First-principles data

Compound; Space group; System; Functional; Remark; Result
monoclinic HfO2; -; tungsten–scandium defect pair (W_{Hf}–Sc_{Hf}), charge 0, spin 1/2, about C1 symmetry, nucleus: W with 7 O at 1.90 to 2.22 Å, part of the defect and with the most spin; HSE; "transition-metal guests' couplings missed their lab check; much of the isotropic part may be the PAW potential's error; the PAW potential made test molecules' isotropic parts too large; the orbital term is left out, and may be large; the isotropic part lacks core polarization; in a test radical the isotropic part was over 25% off the all-electron value"; tungsten-183 isotropic HFCC -173 MHz
magnesium cadmium telluride Mg3CdTe4; No. 215; tellurium-site tin, ordered alloy; DD-RSH-CAM; -; "closest tin–tellurium distance, charge state +4 2.94 Å; displacement of Sn from the lattice site in charge state +4 2.16 Å; closest tin–cadmium distance, charge state +2 2.85 Å; displacement of Sn from the lattice site in charge state +2 2.03 Å; closest tin–cadmium distance, charge state 0 2.79 Å; displacement of Sn from the lattice site in charge state 0 0.09 Å"
bilayer of GaSe-type GaInS2 (S-Ga-In-S from the bottom) on PtSe2 in AbC BaaB stacking; -; site order bottom to top, uppercase = anion, coherently strained layers; optB86b-vdW; "not checked against measurements; sensitive to the choice of valence shells"; "energy relative to AbC AccA stacking -1.94 meV per unit cell; van der Waals gap (distance between facing atomic planes) 3.008 Å"
otherwise bare InN(10-10); -; "reaction GeH4(g) + NH2* → NH(GeH3)* + H2(g) (exchange with a surface group; the two bonds swap partners) at a surface In atom, H on an adjacent N, 1.61 nm² surface cell"; r2SCAN+rVV10; "not checked against measurements; the surface rearranged as it relaxed"; "activation energy from an intermediate 1.05 eV; apparent barrier referenced to separated reactants 0.27 eV; backward barrier from an intermediate 0.96 eV"
bare (110)-oriented molybdenum surface; -; "surface Mo atom (bonded to 10 Mo, and to 2 C of the adsorbate; level with the adsorbate-free surface's top heavy atom; one of 2 alike) beside intact adsorbed HfCp(NMe2)3, 0.89 nm⁻² coverage"; RPBE ΔSCF on r2SCAN+rVV10 geometries; "its lab check passed, but had no case like this; partly dissociated, with a bond stretched by over 18%"; "Mo 3d5/2 core-level binding energy (CLBE, Fermi-level reference, aligned to one measured peak) 227.60 eV; XPS chemical shift of Mo 3d5/2 from the substrate component -0.29 eV"
titanium silicide TiSi2; No. 70; vacancy-assisted cadmium migration, occupying the Si lattice site, associated with a missing Si atom, lattice constants in the order c > b > a; RPBE on r2SCAN geometries; "not checked against measurements; activation energies built on it missed their lab check"; "migration energy in the (001) plane 1.00 eV; upper bound on the barrier to 3D long-range migration, E_m 1.17 eV; maximum saddle-point energy of the dopant-moving jumps, with the lowest dopant–vacancy pair as zero 0.91 eV"
amorphous oxide with a metal composition of In:Ga:Zn = 2:1:3; -; "O atom (bonded to 3 In and 1 Zn; 3.28 Å from the defect) at an O vacancy (charge 0; the missing O was bonded to 2 In, 1 Ga and 1 Zn; nearest metals In at 2.3 Å, In at 2.4 Å, Zn at 2.5 Å, Ga at 3.0 Å and Zn at 3.2 Å)"; r²SCAN; "not checked against measurements; a learned potential made the glass; with the core hole its sign may differ"; "O 1s binding energy shift in the initial-state approximation, relative to the O mean in the pristine film 0.01 eV; initial-state O 1s core-level shift (CLS) from the same atom's binding energy in the pristine structure 0.15 eV"
α-cristobalite SiO2(101) with a single-silanol density of 4.9 nm⁻²; -; band of the Si-O stretch of OH bonded to Al and Si (one mode per cell) at the reacting site after the step O-SiMe3* + AlMe3 → O-AlMe2* + SiMe4 (earlier: SiMe3(NMe2) binds at O-H and loses NMe2 as HNMe2), 1.6 nm² per periodic cell; GGA-PBEsol; the product may have lower forms; d_avg of the bonds involved in the stretching mode 1.690 Å
amorphous Ga2O3; -; "Ga atom (bonded to 4 O; 3.15 Å from the defect) at interstitial H (charge -1; as a hydroxyl; nearest metals Ga at 2.4 Å, Ga at 2.6 Å, Ga at 2.8 Å, Ga at 2.8 Å and Ga at 2.9 Å)"; r²SCAN; "not checked against measurements; a learned potential made the glass; metals trap two of the electrons; without the cell's charged background, about 0.2 eV higher per unit of positive charge; with the core hole its sign may differ"; "Ga 1s binding energy shift in the initial-state approximation, relative to the Ga mean in the pristine film 0.12 eV; initial-state Ga 1s core-level shift (CLS) from the same atom's binding energy in the pristine structure 0.10 eV"
In2O3 (amorphous); -; "O atom (bonded to 5 In; 2.93 Å from the defect) at an O vacancy with one H 2.1 Å away (charge -1; as H on metal; the missing O was bonded to 3 In; the metals nearest to the vacant site are In at 1.6 Å, In at 1.8 Å, In at 2.1 Å, In at 3.6 Å and In at 3.8 Å)"; HSE06 on r2SCAN geometries; "such values missed their lab check; a learned potential made the glass; it may ionize in a larger cell; metals trap two of the electrons, and in HSE06 such forms are almost never as stable as charge +1"; C_Q(¹⁷O) 1.47 MHz
wurtzite GaN; P63mc; As on N's site next to B on Ga's site, charge +1, spin 1/2, about Cs symmetry, nucleus: N with 1 B at 1.57 Å and 3 Ga at 2.01 to 2.06 Å, 2.87 Å from the atom with the most spin, mean of 3 alike; r2SCAN on HSE06 geometries; in a test radical the isotropic part was over 25% off the all-electron value; "isotropic ¹⁴N hfcc 13.7 MHz; nitrogen-14 anisotropic hyperfine parameter (A∥ − a)/2 4.58 MHz"
N2H4* → 2 NH2* on Cp-precovered Rh(111) (1.3 Cp/nm²); -; slab cell with a surface area of 1.57 nm²; RPBE//rev-vdW-DF2; the clean surface's cell may differ in width; ΔE_a,app (covered − clean), with gas-phase reference states 0.24 eV
(OH + H)/AlN(10-10) at full coverage (one OH atop each surface Al, one H atop each surface N); -; band of the O-H stretch of hydrogen-bonded OH bonded to Al and Hf (one mode per cell) at the reacting site after the step O-H* + Hf(NMe2)4 → O-Hf(NMe2)3* + HNMe2, 0.9 nm² per periodic cell; r2SCAN+rVV10; "not checked against measurements; noisy force constants; the product may have lower forms"; infrared intensity per cell for polarization perpendicular to the surface 0.3 km/mol
amorphous oxide with a metal composition of In:Ga:Zn = 2:1:2; -; "Ga atom (bonded to 6 O; to 5 O without the defect; 2.45 Å from the defect) at interstitial H (charge +1; as a hydroxyl; nearest metals Zn at 2.3 Å, Ga at 2.5 Å, Zn at 2.5 Å, In at 2.7 Å and Ga at 2.9 Å)"; r²SCAN; "not checked against measurements; a learned potential made the glass; without the cell's charged background, about 0.2 eV higher per unit of positive charge; with the core hole its sign may differ"; "Ga 1s binding energy shift in the initial-state approximation, relative to the Ga mean in the pristine film -0.23 eV; initial-state Ga 1s core-level shift (CLS) from the same atom's binding energy in the pristine structure -0.04 eV"
hafnium nitride HfN; No. 225; nitrogen-site indium, chemical potentials bounded by the elemental phases or spontaneous vacancy formation, competing compounds not considered; PBEsol on r2SCAN geometries; not checked against measurements; "solution energy of In under Hf-rich conditions, relative to bulk In 7.63 eV; solution energy of In under N-rich conditions, relative to bulk In 9.53 eV"
reaction Co(acac)2* → Co(CH3C(O)CHC(CH2)O)(acac)* + H* on Si-terminated CoSi2(111) precovered with 2.7 acac per nm²; -; 1.49 nm² cell, acac: acetylacetonate; harmonic transition-state theory on r2SCAN+rVV10//rev-vdW-DF2; "the same calculation in rev-vdW-DF2 missed its lab check on clean surfaces' barriers; the barrier may be far too high, as the path may not begin at the reactant's lowest pose; the surface itself rearranges; the layer rearranges into a higher form than its reference, and a lower one may exist; the search may have missed a lower arrangement of the layer; may be too fast, as any rise to the separated fragments isn't counted; may be bound too weakly, as this method favours another spin"; base-10 logarithm of the reaction probability per incident gas molecule at 300 °C, if not blocked by the layer -16.0
bare (111)-oriented platinum surface; -; ordered monolayer of the phosphonic acid C7H9O3P (R-PO(OH)2 → RPO3H* + ½ H2, R = benzyl), areal density 4.28 nm⁻², 2-molecule supercell; rev-vdW-DF2; "this kind of calculation missed its lab check; such changes were mostly too negative"; work function shift relative to the uncoated surface -1.84 eV
short-circuited asymmetric capacitor of tetragonal BaTiO3 (001) (P4mm) on SrRuO3(001) with SrO termination, topped by Al(001); -; 17 cation planes thick, ending in TiO2, cubic perovskite SrRuO3 and fcc Al strained to fit the film, abrupt single-domain model, polarized away from the top interface, reached by spontaneous reversal from the opposite polarity, planes counted from the interface that the polarization points away from; r2SCAN+rVV10; "not checked against measurements; an electrode reconstructed"; "out-of-plane polar displacement of cations relative to anions in cation layer 7 0.16 Å; out-of-plane polar displacement of cations relative to anions in cation layer 8 0.14 Å; out-of-plane polar displacement of cations relative to anions in cation layer 9 0.15 Å; out-of-plane polar displacement of cations relative to anions in cation layer 10 0.14 Å; out-of-plane polar displacement of cations relative to anions in cation layer 11 0.15 Å; out-of-plane polar displacement of cations relative to anions in cation layer 12 0.14 Å"
SiH4* + F* → SiH3* + HF* step on Si-terminated MoSi2(112) (tetragonal phase) at 16.9 nm⁻² F precoverage; -; slab cell with a surface area of 1.24 nm²; optB88-vdW//rev-vdW-DF2; "the same calculation in rev-vdW-DF2 missed its lab check on clean surfaces' barriers; the surface itself rearranges; the layer has a lower arrangement that the search missed; the layer rearranges into a lower form than its reference; may include a further rebuilding of the surface; the barrier may be too low, as DFT didn't follow the whole path"; activation barrier with respect to the separately adsorbed reactants 2.70 eV
a-SiOₓ, x = 1.5, with a single Y interstitial; -; charge state +1, averaged over cells; r²SCAN; "not checked against measurements; the glass is a bond-switching model; charge or spin leaves the guest in some cells; a lower path may be missing; the glass settles at the lowest site, which raises the barrier"; barrier to diffuse 10 Å from its lowest-energy site 2.34 eV
a 3-layer stack of α-In2Se3-type In2S3 (fourfold side down) in AbBcA BaAcB AbBcA stacking; -; sites lettered from the bottom, anions in capitals; LDA; "not checked against measurements; rough, as the gap is nearly or fully closed"; "mean electrostatic potential at the atomic positions in layer 2 referenced to that in layer 1 (bottom layer counted first) -782.5 mV; mean electrostatic potential at the atomic positions in layer 3 referenced to that in layer 2 (bottom layer counted first) -755.1 mV"
alpha-Al2O3; -; gallium–chlorine defect pair (Ga_{Al}–Cl_{O}), charge 0, spin 1/2, about C1 symmetry, nucleus: O with 3 Al at 1.81 to 1.93 Å and 1 Ga at 1.90 Å, 1.9 Å from the atom with the most spin; DD-PBE0 on HSE06 geometries; this charge is never the stable one; "Fermi contact hyperfine coupling a_iso of ¹⁷O -159 MHz; anisotropic part b of the ¹⁷O hyperfine interaction (A∥ = a_iso + 2b) -19.6 MHz; electric quadrupole interaction constant eQV_zz/h of O-17 1.58 MHz; N↑ − N↓ in the atom's Voronoi cell 0.118 electrons"
intermediate of the gas-phase protolysis Ru(CH3)Cp(CO)2 + CH3CH2OH → Ru(CH3CH2O)Cp(CO)2 + CH4; -; singlet, in which the incoming O or N is bound to a CO's carbon, off the path; r2SCAN-D4//ωB97X-D3(BJ); not checked against measurements; enthalpy relative to the separated reactants at 298 K 48.8 kJ/mol
Ga-As bond breaking by H2O in the water-solvated Ga(OH)2(H2O)-AsH2 cluster model of GaAs; -; microsolvated by 3 additional waters, hydrolysis in pure water; ωB97M-V/C-PCM//B3LYP-D4; "this method missed its lab check; includes the metal's uptake of water; the metal may hold too few waters"; ΔG of the product complex vs. separated reactants (25 °C) 8.2 kJ/mol